{"formula": "triclinic Gd4Zr3O12", "sg": "P-1, no. 2", "xc": "DFT-r2SCAN", "elastic constant (C44) [GPa]": 83.3, "elastic constant (C55) [GPa]": 78.5, "elastic constant (C66) [GPa]": 84.2, "elastic constant (C14) [GPa]": -7.4, "elastic constant (C15) [GPa]": 6.0, "elastic constant (C16) [GPa]": -4.0}
{"formula": "beta-Zn3As2O6", "xc": "DFT-r2SCAN", "elastic constant (C44) [GPa]": 11.4, "elastic constant (C55) [GPa]": 18.2, "elastic constant (C66) [GPa]": 23.0, "elastic constant (C15) [GPa]": 4.6, "elastic constant (C25) [GPa]": 6.0, "elastic constant (C35) [GPa]": -3.7}
{"formula": "rhombohedral LaAuO2", "sg": "R-3m, no. 166", "xc": "DFT-r2SCAN", "elastic constant (C11) [GPa]": 153, "elastic constant (C12) [GPa]": 67.0, "elastic constant (C13) [GPa]": 79.4, "elastic constant (C33) [GPa]": 205, "elastic constant (C44) [GPa]": 4.5, "elastic constant (C14) [GPa]": 0.0}
{"formula": "monoclinic Au5Ga", "sg": "P21/m, no. 11", "xc": "DFT-r2SCAN", "remark": "elastically unstable", "elastic constant (C44) [GPa]": 9.6, "elastic constant (C55) [GPa]": 9.6, "elastic constant (C66) [GPa]": 9.1, "elastic constant (C15) [GPa]": 6.5, "elastic constant (C25) [GPa]": 0.2, "elastic constant (C35) [GPa]": 3.0}
{"formula": "orthorhombic Sc2PdGa", "sg": "Pmma, no. 51", "xc": "DFT-r2SCAN", "elastic constant (C11) [GPa]": 169, "elastic constant (C12) [GPa]": 70.7, "elastic constant (C13) [GPa]": 76.2, "elastic constant (C22) [GPa]": 133, "elastic constant (C23) [GPa]": 80.3, "elastic constant (C33) [GPa]": 136}
{"formula": "triclinic CrPSe4", "sg": "P-1, no. 2", "xc": "r2SCAN+rVV10", "elastic constant (C24) [GPa]": -4.6, "elastic constant (C25) [GPa]": 0.2, "elastic constant (C26) [GPa]": -1.5, "elastic constant (C34) [GPa]": -3.1, "elastic constant (C35) [GPa]": -2.1, "elastic constant (C36) [GPa]": 0.4}
{"formula": "orthorhombic Sc3Ni4Ge2Si2", "sg": "Immm, no. 71", "xc": "DFT-r2SCAN", "elastic constant (C44) [GPa]": 88.4, "elastic constant (C55) [GPa]": 88.6, "elastic constant (C66) [GPa]": 108}
{"formula": "triclinic AuSn4As2", "sg": "P-1, no. 2", "xc": "r2SCAN+rVV10", "elastic constant (C44) [GPa]": 13.3, "elastic constant (C55) [GPa]": 17.6, "elastic constant (C66) [GPa]": 25.5, "elastic constant (C14) [GPa]": 0.1, "elastic constant (C15) [GPa]": 1.0, "elastic constant (C16) [GPa]": 4.9}